Within HSE06, Pt on Al's site in InAl7N8 (Cm) (an ordered alloy, on the 2a site with 4 N neighbours at a mean 1.91 Å, with the pure elements as reservoirs) (remark: a hybrid suits this metal reservoir poorly; not checked against measurements) is found to have a formation energy with Fermi level at valence band top (charge -2) of 12.97 eV and a formation energy with Fermi level at valence band top (charge -3) of 17.02 eV. the product complex of the gas-phase ligand exchange Ir(acac)(cod) + TiCl4 → Ir(cod)Cl + Ti(acac)Cl3 (singlet; acac: acetylacetonate, cod: 1,5-cyclooctadiene) was studied in ωB97M-V//ωB97X-D3(BJ) (remark: not checked against measurements), where its enthalpy at 298 K relative to the separated reactants equals -115.4 kJ/mol. Within DD-r²SCAN, a boron–phosphorus defect pair (B_Si–P_Si) in sinoite (Si2N2O) (in its lowest form at each charge) (remark: not checked against measurements) is found to have a relaxation volume (charge +1, Fermi level at the valence band top) of -16.8 Å³ and a relaxation volume (charge +1, Fermi level at the conduction band bottom) of -6.7 Å³. the saddle point for the gas-phase SnCl4 + HBr → SnBrCl3 + HCl protonolysis reaction (singlet path) was studied in ωB97X-D3(BJ), where its magnitude of the imaginary frequency equals 580 cm-1 and its total Hirshfeld charge on the first reactant's atoms equals -0.01 e. Within DD-r²SCAN, a vacancy of Ti in anatase TiO2 (I41/amd) (net spin 2 μB at charge 0 and 1 μB at charge -1, in a metastable form at charge -1) (remark: one charge is never the lowest (negative U); the host also self-traps holes; from an extrapolated curve; such barriers missed their lab check, and real ones can be far lower) is found to have a classical capture barrier from the configuration-coordinate curves (hole capture at charge -1) of 0.12 eV and a Marcus capture barrier (hole capture at charge -1) of 0.05 eV. A vacancy–hydrogen defect pair (V_Si–H_i) in β-Si3N4 (net spin 1 μB at charge -2 and 0 μB at charge -3) was studied in DD-r²SCAN (remark: one charge is never the lowest (negative U)), where its transition level above valence band (-2/-3) equals 2.93 eV and its transition level below conduction band (-2/-3) equals 4.03 eV. Within harmonic transition-state theory on optB88-vdW//rev-vdW-DF2, bond scission in SiCl3N(CH3)2* to give N(CH3)2* and SiCl3* on NiSi(010) with a mixed Ni–Si termination (axis convention b < a < c) (remark: the same calculation in rev-vdW-DF2 missed its lab check on barriers; a lower path, on which other bonds change too, may exist; only an estimate, as no saddle converged) is found to have a log10 of the forward rate constant in s⁻¹ (200 °C) of 7.4, a log10 of the forward rate constant in s⁻¹ (300 °C) of 8.0, a log10 of the forward rate constant in s⁻¹ (400 °C) of 8.5, a log10 of the backward rate constant in s⁻¹ (300 °C, per site at unit coverages) of 0.5 and a log10 of the reaction probability per collision from the gas (300 °C) of -2.7. the Ru/o-Hf0.5Zr0.5O2/Ru stack in short circuit ((111)-oriented Pca2_1 film, (0001)-oriented metal) (6 cation planes thick, ordered alloy, hcp Ru strained to fit the film, abrupt single-domain model, polarization counted from cubic fluorite, with W in place of the metal of the electrode's first plane at its top interface, polarized toward the top interface) was studied in r²SCAN+rVV10 (remark: the same calculation in HSE06 missed its lab check; the film became distorted at an interface), where its electron barrier (interface that the polarization points away from) equals 1.75 eV, its electron barrier (interface that the polarization points toward) equals 1.24 eV, its hole barrier (interface that the polarization points away from) equals 2.83 eV and its hole barrier (interface that the polarization points toward) equals 3.34 eV. Within r2SCAN, an In atom (bonded to 6 O; 3.71 Å from the defect) at an O vacancy holding one H (charge +1; as H on metal; the missing O was bonded to 3 In; nearest metals In at 2.0 Å, In at 2.3 Å, In at 2.4 Å, In at 3.1 Å and In at 3.2 Å) in amorphous In-Zn oxide (In:Zn = 2:1) (remark: not checked against measurements; a learned potential made the glass; the structure isn't a minimum in HSE06; without the cell's charged background, about 0.2 eV higher per unit of positive charge; with the core hole its sign may differ) is found to have an initial-state In 1s binding-energy shift (relative to its element's mean in the defect-free film) of -0.25 eV and an initial-state In 1s binding-energy shift (relative to the same atom without the defect) of -0.03 eV. the reaction TaCp2N* → TaCp2* + N* on N-terminated ε-TaN(10-11) was studied in harmonic transition-state theory on rev-vdW-DF2 (remark: this method missed its lab check on barriers; the saddle has no imaginary mode on a rigid slab; the barrier may be far too high, as the path may not begin at the reactant's lowest pose), where its log10 of the backward rate constant in s⁻¹ (300 °C, per site at unit coverages) equals 0.6. Within r²SCAN on HSE06 geometries, a defect pair of chlorine at the carbon position and vanadium at the silicon position in 4H-SiC (4H polytype, charge -1, spin 3/2, on the hexagonal site of C and the hexagonal site of Si, about Cs symmetry, nucleus: Si with 4 C at 1.85 to 1.90 Å, 2.78 Å from the atom with the most spin, mean of 2 alike) is found to have a net spin on the atom (in its Voronoi cell) of 0.069 electrons. Within r2SCAN, Fe on In's site at the P core of the 90° Shockley partial in InP (F-43m) (Burgers vector 1/6⟨112⟩, line along ⟨110⟩, glide plane (111), core structure: glide set, with the double-period reconstruction, one defect per 16.7 Å of line) is found to have a distance from Fe to its nearest atom (at the core, charge -1) of 2.39 Å, a Löwdin charge of Fe (at the core, charge -1) of 0.98 e, a Hirshfeld moment of Fe (at the core, charge -1) of 3.37 μB, a distance of its best site from the core's centre (charge -1) of 1.1 Å and an excess Voronoi volume of its best site in the clean core (charge -1) of 4.4 %. A carbon–germanium defect pair (C_O–Ge_Zr) in monoclinic ZrO2 (charge -1, spin 1/2, on the O site with 4 Zr at a mean 2.21 Å, about C1 symmetry, nucleus: Zr with 6 O at 2.02 to 2.34 Å and 1 C at 2.32 Å, 2.32 Å from the atom with the most spin) was studied in PBEsol on HSE06 geometries (remark: this charge is never the stable one; the isotropic part is numerically unsure by about 3 MHz; the isotropic part lacks core polarization), where its isotropic ⁹¹Zr hyperfine coupling a equals -16.2 MHz. Within r²SCAN+rVV10, one Zr atom on suspended single-layer 1H-MoSe2 with one O substituting for Se on the upper side (remark: not checked against measurements; the top is a crossing of two electronic states; the highest hop lies on one face, not in the crossing; a lower state that displaces an atom of the sheet isn't counted) is found to have a barrier to pass through the sheet from its deepest site of 1.94 eV. A Si atom (bonded to 3 O at 1.61 to 1.71 Å and 1 Si at 2.46 Å; 1.5 Å from the defect's centre; 3.0 Å into the amorphous SiO2 from the electrode's outer plane) at an O vacancy (3.9 Å into the amorphous SiO2 from the electrode's outer plane) in a stack of amorphous SiO2 between TiN(001) electrodes with 1.7 more O per nm² was studied in PBEsol ΔSCF on r²SCAN geometries (remark: atoms' shifts narrowly missed their lab check; one small model of the interface; the shift's zero is unsure by a few tenths of an eV; the frozen core made Si's shifts 12% too large in test molecules), where its core-level Si 2p binding-energy shift (relative to the mean line 3 to 5.5 Å from the metal in the amorphous SiO2 without the defect) equals -1.10 eV, its initial-state part of the Si 2p shift (relative to the mean line 3 to 5.5 Å from the metal in the amorphous SiO2 without the defect) equals -0.29 eV and its final-state (screening) part of the Si 2p shift (relative to the mean line 3 to 5.5 Å from the metal in the amorphous SiO2 without the defect) equals -0.81 eV. Within LDA, polar orthorhombic (Pca21) ZrO2 with Gd on 12.5% of the cation sites and compensating vacancies on 3.12% of the O sites (clamped to the polar phase's (001) plane at -2% biaxial strain, in its own lowest orientation, one quasi-random Zr28Gd4O62 cell) (remark: not checked against measurements) is found to have a shortest edge of the pseudocubic cell of 4.963 Å, a middle edge of the pseudocubic cell of 5.124 Å and a longest edge of the pseudocubic cell of 5.275 Å. Within r²SCAN+rVV10, the band of the O-H stretch of hydrogen-bonded OH bonded to two Hf (the highest in wavenumber of 3 such; one mode per cell) at the reacting site before the step O-H* + (O)2HfCl2* → (O)3HfCl* + HCl (earlier: HfCl4 binds at O-H and loses Cl as HCl, then the grafted group loses Cl as HCl to another O-H; one surface proton had also moved) on (001) facet of monoclinic HfO2 hydroxylated to 7.6 bridging OH sites per nm² (1.1 nm² cell) is found to have a mean length of the stretching bonds of 0.985 Å, a Cartesian force constant between the bond's two atoms (along the bond) of 38.8 eV/Å² and a hydrogen-bond length from H to O of 1.88 Å. Within DD-r²SCAN, F on N's site next to Ge on Ga's site in wurtzite GaN (P63mc) (in its lowest form at each charge) (remark: the pair may not be bound; not checked against measurements) is found to have a transition level above valence band (+3/+1) of 1.67 eV, a pressure coefficient of the transition level's height above the valence band (+3/+1) of -9 meV/GPa and a pressure coefficient of the transition level's depth below the conduction band (+3/+1) of 46 meV/GPa. arsenic on the aluminum site near the interface of Al2O3 on cation-terminated In0.5Ga0.5As(001) (2.1 Å into the amorphous Al2O3 from interface 1, the upper cation-terminated (001) face of In0.5Ga0.5As against Al2O3, at a site bonded to 6 O, Fermi level at the VBM of In0.5Ga0.5As, against grey As and fcc Al) was studied in r2SCAN (remark: one site in one model; includes a wider rearrangement of the stack; not converged with the cell's size; not checked against measurements), where its formation energy (charge 0) equals 5.79 eV. Within TASK on r²SCAN geometries, 4H-SiC (space group P6₃mc) in which Se replaces 6.25% of the C atoms (3.0×10²¹ cm⁻³) (periodic array of neutral dopants, site beside 4 Si (hexagonal), at the undoped r2SCAN lattice, site symmetry 3m, no spin-orbit coupling) (remark: not checked against measurements; the structure may be peculiar to so small a cell; another form is close in energy, and other methods may prefer it; one dopant per cell can't show mixed charge states) is found to have a number of free carriers per dopant in the host's bands of 0.00. (O2)_i in a-InZnO (In:Zn = 1:3) (at a site beside a void where it rests at charge 0 as a triplet O2 molecule, with O bonded to Zn at 2.45 Å, In at 2.46 Å, and O bonded to Zn at 2.34 Å, Fermi level at the conduction band minimum, against O2 gas) was studied in DD-PBE0 (remark: a learned potential made the glass; not checked against measurements, and a related check on crystals missed; without dispersion; one site in one model), where its formation energy (charge -1) equals 0.30 eV and its formation energy (charge -2) equals -0.31 eV. Within PBEsol with a finer k-mesh on r²SCAN+rVV10 geometries, a wurtzite-phase AlN(0001) layer between two platinum (111) contacts held at the same potential (8 cation planes thick, fcc Pt strained to fit the film, abrupt single-domain model, with 1/3 N removed for each outermost cation at its top interface, at the top electrode) (remark: the same calculation in r2SCAN+rVV10 missed its lab check; an electrode reconstructed; includes any change in the interface's bonding) is found to have a change in the electron barrier on polarization switching (pointing away from the electrode minus toward it) of 1.32 eV. Within binary-encounter-Bethe (BEB) theory on G0W0 levels//ωB97X-D3(BJ), gaseous MgMe(NH2) (name: amido(methyl)magnesium) (remark: not checked against measurements) is found to have an electron energy at the peak of the ionization cross section of 64 eV. the exchange reaction MoH3Cl2(g) + AlH3(g) → MoH4Cl(g) + AlH2Cl(g) was studied in collision-limit rate theory on ωB97M-V//ωB97X-D3(BJ) (remark: not checked against measurements; no saddle was found, and the real rate may be far lower; the pair may lose H2 instead; one step's saddle wasn't found in DFT; the pair may be trapped as a complex), where its log10 of an upper bound on the rate constant in cm³ molecule⁻¹ s⁻¹ (100 °C, high-pressure limit) equals -9.4, its log10 of an upper bound on the rate constant in cm³ molecule⁻¹ s⁻¹ (200 °C, high-pressure limit) equals -9.3, its log10 of an upper bound on the rate constant in cm³ molecule⁻¹ s⁻¹ (300 °C, high-pressure limit) equals -9.3 and its log10 of an upper bound on the rate constant in cm³ molecule⁻¹ s⁻¹ (400 °C, high-pressure limit) equals -9.2. Within HISS, antimony at the hafnium position in ordered Hf0.5Zr0.5O2 (Pc, No. 7) (net spin 1 μB at charge -2 and 0 μB at charge -3, in a metastable form at charge -2) (remark: one charge is never the lowest (negative U); the same atoms are lower as another defect; such values missed their lab check) is found to have a relaxation energy (charge -2, from the geometry of charge -3) of 1.04 eV, a Huang Rhys factor (charge -2, from the geometry of charge -3) of 45, an effective phonon energy (charge -2, along the -2/-3 configuration coordinate) of 18 meV, a relaxation energy (charge -3, from the geometry of charge -2) of 1.35 eV, a Huang Rhys factor (charge -3, from the geometry of charge -2) of 52 and an effective phonon energy (charge -3, along the -2/-3 configuration coordinate) of 22 meV. Selenium at the oxygen position in beta-Ga2O3 (C2/m, No. 12) (charge +2, on the O site with 3 Ga at 1.84 to 1.94 Å, atom: O with 1 Se at 1.86 Å and 2 Ga at 1.94 to 2.13 Å, 1.9 Å from the defect) was studied in HSE06 ΔSCF on r²SCAN geometries (remark: such values missed their lab check), where its core-level O 1s binding-energy shift (relative to the same site in the perfect crystal) equals 2.13 eV and its core-level O 1s binding-energy shift (relative to the mean over O's sites in the perfect crystal) equals 1.90 eV. Within r2SCAN, interstitial Zn at the perfect 60° dislocation in Si (Fd-3m) (Burgers vector 1/2⟨110⟩, line along ⟨110⟩, glide plane (111), core structure: glide set, with a 5/7 ring and its core atoms paired along the line, one defect per 15.4 Å of line) (remark: this method missed its lab check; the clean dislocation would itself be charged) is found to have a binding energy to the dislocation (positive if they attract, Fermi level at mid-gap, charge 0 at the core and +1 in the bulk) of 1.48 eV. Within r²SCAN+rVV10//rev-vdW-DF2, the reaction Ni(iPr-amd)2* + H* → Ni(iPr-amd)* + HiPr-amd* on Al-terminated Ni2Al3(10-11) (HiPr-amd: N,N'-diisopropylacetamidine, iPr-amd: N,N'-diisopropylacetamidinate) (remark: this method puts whole depositions too far uphill) is found to have a reaction energy (each species adsorbed separately) of -0.71 eV. the product complex of the gas-phase silylation RhCl3 + Si2Cl6 → Rh(SiCl3)Cl2 + SiCl4 (singlet) was studied in ωB97X-D3(BJ), where its Rh-Cl distance (bond that the reaction breaks) equals 2.49 Å, its Rh-Cl Mayer bond order (bond that the reaction breaks) equals 0.39, its Si-Si distance (bond that the reaction breaks) equals 4.05 Å, its Si-Si Mayer bond order (bond that the reaction breaks) equals 0.00, its Rh-Si distance (bond that the reaction forms) equals 2.24 Å and its Rh-Si Mayer bond order (bond that the reaction forms) equals 1.01. Within transition-state theory on RPBE//r²SCAN+rVV10, the etch step (*O)3Si(OH) + H2O(g) + H2O(g) → (*O)2Si(OH)2 + *OH + H2O(g) (H2O breaking the Si-O back bond, with a second H2O as the proton's relay) on amorphous SiO2 with a free OH density of 1.4 nm⁻² (at the Si that starts bonded to O at 1.62, O at 1.63, O at 1.65 and O at 1.66 Å, whose 1.66 Å bond breaks, 1.45 nm² cell) (remark: r2SCAN+rVV10 missed its lab check on barriers; one patch of a glass that a learned potential made; one site of one small amorphous model; the barrier may be largely the molecule's release from another site; the surface is metastable, as it has a lower form) is found to have a log10 of the rate constant of crossing the barrier in s⁻¹ (from the adsorbed state, 25 °C) of 2.5, a log10 of the rate constant of crossing the barrier in s⁻¹ (from the adsorbed state, 250 °C) of 6.5 and a log10 of the rate constant of crossing the barrier in s⁻¹ (from the adsorbed state, 600 °C) of 8.6. Within r²SCAN on PBEsol geometries, amorphous Ru24Ta36C40 (melt-quenched) (remark: some light atoms bonded to each other; one sample is partly crystalline; a learned potential made the glass) is found to have a density of states at the Fermi level of 0.42 states/(eV atom). Within RPBE//rev-vdW-DF2, the reaction Co(CO)3(NO)* → Co(CO)2(NO)* + CO* on Si-terminated CoSi2(111) whose surface already holds 5.4 CH3 per nm² (1.12 nm² cell) (remark: the surface itself rearranges; it binds differently on the clean surface; the clean surface's value is doubtful) is found to have an energy of the transition state less that on the clean surface, both relative to the gas of 0.42 eV.